DFT results

When cubic Fr₂AlF₆ [Fm-3m] is calculated with r²SCAN, the energy above the hull (EAH) is 40 meV atom⁻¹, the density is 5.08 g/cm3 and the formation energy with SOC is -3.047 eV atom⁻¹. We ran r²SCAN on tetragonal Sc₂IrAl₈ [P4/mmm] and found that its principal component of the electric field gradient at the iridium site is 6.30 ×10²¹ V/m² and its η_Q(Ir) is 0.00.